First-principles data

in-plane N diffusion along the coincidence interface between Rh(111) and Si-terminated 3C-SiC(111), matched at 4:3 surface cells, rotated by 30°, SiC strained by 0.7% and 0.7% by RPBE (remark: the same calculation in r2SCAN missed its lab check; an idealized interface) → activation energy for migration of interstitial N along [-101] 1.58 eV, activation energy for migration of interstitial N along [1-21] 1.58 eV
gas-phase ligand exchange Ta((CH3)3CN)(N(CH3)2)3 + SiH(CH3)3 → TaH((CH3)3CN)(N(CH3)2)2 + Si(CH3)3(N(CH3)2) by r²SCAN-D4//ωB97X-D3(BJ) (remark: not checked against measurements) → enthalpy of the singlet transition state relative to the separated reactants at 298 K 46.3 kJ/mol
the aqueous cleavage of the Si-O bond of Si(CH3)2F-OSiH3 (a cluster model of a low-k organosilicate) by water, 3 further explicit waters, in pure water, an alternative to the lowest path found, associative path by ωB97M-V/SMD//B3LYP-D4 (remark: this method missed its lab check) → ΔG‡ at 25 °C (maximum rise in G from the reactants or any prior minimum) 107.2 kJ/mol
gaseous Ir(CH2CHCHCH2)I by ωB97X-D3(BJ) → molecular dipole moment 4.28 D
bare GaN(10-10), F atom (in F5W; bonded to W; F-W 1.88 Å) of the adsorbed product of the step WF6 → WF5* + F*, coverage 1.01 per nm² by HSE06 ΔSCF on r²SCAN+rVV10 geometries (remark: not checked against measurements; the product may have lower forms; less sure, as electrons probably drifted into a level that the hole pulls down) → F 1s binding energy minus that of F bonded to W in gaseous WF₆ -3.92 eV
NO on clean Pd(111), coverage 0.95 per nm², intact by r²SCAN+rVV10 → q_ads (Bader, net) -0.37 e, adsorption-induced work function change 0.09 eV, absolute Hirshfeld spin moment of the adsorbate 0.00 μ_B
polar orthorhombic (Pca21) ZrO2 with N on 3.12% of the anion sites and H on 3.12% of the anion sites, stress-free, Zr32O60N2H2 cell, uniform polarization reversal through the tetragonal structure by LDA (remark: the same calculation in r2SCAN+rVV10 missed its lab check; real films switch at far lower fields) → homogeneous-switching coercive field from the path's steepest slope, forward 9.5 MV/cm, ideal coercive field from the steepest point of the switching energy profile, backward 9.5 MV/cm
fluorinated ZnO(10-10) (wurtzite) with F at 11.9 per nm², surface O atom (bonded to 2 Zn, and to Ti of the adsorbate; 1.6 Å below the adsorbate-free surface's top heavy atom) beside reacted TiCl4 (split into Cl3Ti (on F, O and Zn) and Cl (on Zn)), coverage 0.75 per nm² by r²SCAN+rVV10 (remark: the surface is metastable, as it has a lower form; other products may be lower) → d_min(O–Zn) 1.99 angstrom, d_max(O–Zn) 2.01 angstrom, d(O–Ti_ads) 1.80 angstrom
amorphous Ga-Zn oxide (Ga:Zn = 5:1), O atom (bonded to 3 Ga; 2.89 Å from the defect) at an O vacancy (charge +2; the missing O was bonded to 2 Ga and 1 Zn; nearest metals Ga at 2.0 Å, Ga at 2.1 Å, Zn at 2.5 Å, Ga at 3.6 Å and Zn at 3.7 Å) by HSE06 on r²SCAN geometries (remark: such values missed their lab check; a learned potential made the glass) → oxygen-17 quadrupolar coupling C_Q 5.61 MHz
Si(111) surface with each topmost Si atom capped by one OH, Zr atom (in Cl3Zr; bonded to 3 Cl, and to 3 O of the surface) of reacted ZrCl4 (split into Cl3Zr (on O) and Cl (with no bond to the surface)), coverage 0.87 per nm² by HSE06 ΔSCF on r²SCAN+rVV10 geometries (remark: its lab check passed, but had no case like this; an idealized termination; its calibration, in a metal, may not carry over; other products may be lower; less sure, as electrons probably drifted into a level that the hole pulls down; less sure for a transition metal in a compound) → BE(Zr 3d5/2) relative to E_vac of the surface prior to adsorption (single-line experimental calibration) 187.04 eV
GaAl₃P₄ in P-43m, substitutional Br impurity at the P site, an ordered alloy by HSE06 → nearest-neighbor Br-Al distance (charge state +1) 2.58 angstrom, magnitude of the Br displacement from its lattice site for defect charge +1 0.07 angstrom, nearest-neighbor Br-Al distance (charge state 0) 2.57 angstrom, magnitude of the Br displacement from its lattice site for defect charge 0 0.05 angstrom
polar orthorhombic Hf₀.₅Zr₀.₅O₂ (space group Pca2₁), (101) film at 0% biaxial strain, one quasi-random Hf16Zr16O64 cell, uniform polarization reversal with the polar and spacer layers swapping roles by r²SCAN+rVV10 → average displacement of the anions with respect to the cations 0.575 angstrom, path-averaged Z* per anion -1.96 e
chd(ads) → cyclo[CH₂CHCHCHCHCH](ads) + H(ads) on Br-precovered Mo(110) (5.3 Br per nm²), 1.12 nm² cell, chd: 1,3-cyclohexadiene by harmonic transition-state theory on rev-vdW-DF2 (remark: this method missed its lab check on clean surfaces' barriers; the layer rearranges into a higher form than its reference, and a lower one may exist; any barrier to entering the layer is left out; may be too fast, as any rise to the separated fragments isn't counted) → base-10 logarithm of the reaction probability per incident gas molecule at 300 °C, if not blocked by the layer 0.0
product complex of the gas-phase ligand exchange Ir(EtCp)(CO)2 + Al(CH3)3 → Ir(CH3)(CO)2 + Al(EtCp)(CH3)2, singlet by PBE0-D3(BJ)//ωB97X-D3(BJ) (remark: not checked against measurements) → H_rel (298 K, separated reactants as zero) -13.5 kJ/mol
aqueous conversion of [AsO(C2H3O2)2(OH)2]⁻ (trigonal bipyramidal, singlet, ligand bound by 2 carboxyl O) to [AsO2(C2H3O2)2]⁻ (tetrahedral, singlet, ligand bound by 2 carboxyl O), balanced by liquid water; ligand, in any protonation state: acetate by PBE0-D3(BJ)/SMD//B3LYP-D4 with no outer waters (remark: not checked against measurements) → standard Gibbs free energy change at 25 °C 16.7 kJ/mol
In-Zn-O in the amorphous phase (In:Zn at. ratio 1:1), Zn atom (with a share of the trapped electrons; neighbours O at 1.98, 1.98 and 2.12 Å; nearest metal Zn at 2.50 Å; 2.16 Å from the defect) at an O vacancy holding one H (charge -1; as H on metal; the missing O was bonded to 1 In and 3 Zn; nearest metals Zn at 2.2 Å, Zn at 2.2 Å, Zn at 2.2 Å, In at 2.3 Å and Zn at 2.7 Å) by HSE06 on r²SCAN geometries (remark: such values missed their lab check; a learned potential made the glass; it may ionize in a larger cell; metals trap two of the electrons, and in HSE06 such forms are almost never as stable as charge +1) → C_Q (e²qQ/h) of ⁶⁷Zn 20.5 MHz, electric-field-gradient (EFG) asymmetry η 0.29
Ge(100)-(2×1), with one SH and one H on each dimer, and every SH on the same side of the row, reaction S-H* + InMe3 → S-InMe2* + CH4 (first ligand exchange), 1.28 nm² cell by transition-state theory on ωB97M-V//r²SCAN+rVV10 (remark: r2SCAN+rVV10 missed its lab check on barriers) → log10(rate/s⁻¹) per free site from the gas at 1 Torr, 100 °C -2.0, log10(rate/s⁻¹) per free site from the gas at 1 Torr, 200 °C -1.7, log10(rate/s⁻¹) per free site from the gas at 1 Torr, 300 °C -1.5, log10(rate/s⁻¹) per free site from the gas at 1 Torr, 400 °C -1.3, common logarithm of the rate constant in s⁻¹ for the adsorbed reactant to cross the barrier at 100 °C 1.8, common logarithm of the rate constant in s⁻¹ for the adsorbed reactant to cross the barrier at 200 °C 4.1
the reaction SiH2I2* → SiHI2* + H* on Si-terminated TaSi2(10-12) precovered with 3.9 N(CH3)2 per nm², 1.53 nm² cell by optB88-vdW//rev-vdW-DF2 (remark: the same calculation in rev-vdW-DF2 missed its lab check on clean surfaces' barriers; the layer rearranges into a higher form than its reference, and a lower one may exist; the barrier may be far too high, as the top wasn't joined to the reactant; any barrier to entering the layer is left out; no saddle, as the path falls straight to the products) → maximum energy along the proposed reaction path, relative to the gas-phase reactant 0.25 eV
polar orthorhombic (Pca21) Hf₀.₅Zr₀.₅O₂ with La on 6.25% of the cation sites and Ta on 6.25% of the cation sites, clamped to the polar phase's (001) plane at -2% biaxial strain, in its own lowest orientation, one quasi-random Hf14Zr14La2Ta2O64 cell by LDA (remark: not checked against measurements) → calculated bandgap energy (counting any defect levels) 3.59 eV
bare rutile SnO₂(110), ordered monolayer of the thiol C10H5F17S (R-SH → RS* + H*, R = 1H,1H,2H,2H-perfluorodecyl, H* on a surface anion) by BEEF-vdW on rev-vdW-DF2 geometries (remark: not checked against measurements; sensitive to the slab's thickness; a small difference, which magnifies errors) → ΔE per added molecule (1.86 → 2.33 molecules/nm², ΔE < 0 favorable) -2.5 eV, ΔE per added molecule (2.33 → 3.11 molecules/nm², ΔE < 0 favorable) -1.8 eV
I adatom on Rh(111) precovered with 9.9 CO per nm², 1.01 nm² cell by rev-vdW-DF2 → closest I(ads)–Rh(surf) contact 2.69 angstrom
aqueous-phase hydrolysis of the In-P linkage by water in the In(OH)₂(H₂O)-PH₂ cluster representing InP, no further explicit waters, etchant at 1 mol/L, hydrolysis by r²SCAN-D4/SMD//B3LYP-D4 (remark: this method missed its lab check; the metal has fewer neighbors than in many solids, so may react far more easily than its film; the metal may hold too few waters; ωB97M-V's barriers on metals are below measured ones) → ΔG‡ at 25 °C (maximum rise in G from the reactants or any prior minimum) 87.0 kJ/mol, log₁₀(k_TST/s⁻¹) per bond (pure H₂O, 25 °C) -2.4
cubic gallium arsenide, substitutional Zn impurity at the Ga site adjacent to an As vacancy, net spin 0 μB at charge 0 and 1 μB at charge -1, in a metastable form at charge 0 by HISS (remark: one charge is never the lowest (negative U); such values missed their lab check) → E(q = 0, Req of q = -1) − E(q = 0, Req of q = 0) 0.44 eV, Huang–Rhys factor S for relaxation in charge state 0 from the geometry of charge state -1 33, effective mode energy in charge state 0, one-dimensional 0/-1 configuration coordinate 13 meV, E(q = -1, Req of q = 0) − E(q = -1, Req of q = -1) 0.50 eV, Huang–Rhys factor S for relaxation in charge state -1 from the geometry of charge state 0 36, effective mode energy in charge state -1, one-dimensional 0/-1 configuration coordinate 14 meV
Hf(NH)Br* → HfBr* + NH* on Hf/N-terminated HfN(100) by optB88-vdW//rev-vdW-DF2 (remark: the same calculation in rev-vdW-DF2 missed its lab check) → ETS − EIS, with the adsorbed reactant as initial state 2.67 eV